Simulation summary

| compound | case | method | remark | result |
|---|---|---|---|---|
| underdense amorphous InGaZnO4 of density 4.75 g/cm³ | O atom (neighbours Ga at 1.82 Å (which has 4 O), In at 2.09 Å (4 O), In at 2.13 Å (3 O); 3.35 Å from the defect) at an O vacancy holding one H (charge -1; as H on metal; the missing O was bonded to 1 In, 1 Ga and 1 Zn; nearest metals In at 2.0 Å, Zn at 2.0 Å, Ga at 2.0 Å, Ga at 3.0 Å and Zn at 3.7 Å) | LAK ΔSCF on r2SCAN geometries | not checked against measurements; a learned potential made the glass; it may ionize in a larger cell; metals trap two of the electrons, and in HSE06 such forms are almost never as stable as charge +1; without the cell's charged background, about 0.2 eV higher per unit of positive charge | core-level O 1s binding-energy shift (relative to its element's mean in the defect-free film) -0.64 eV |
| SiO2(101) (α-cristobalite, single SiOH: 4.9 nm⁻²) | O atom (in CH4AlO; bonded to H and Al; accepting an H bond from O) of the adsorbed product of the step O-AlMe2* + H2O → O-AlMe(OH)* + CH4 (earlier: AlMe3 monomer binds at O-H and loses Me as CH4), at a coverage of 0.61/nm² | PBEsol ΔSCF on r2SCAN+rVV10 geometries | not checked against measurements; the product may have lower forms | core-level O 1s binding-energy shift (relative to O bonded to 2 H in gaseous H2O) -2.16 eV |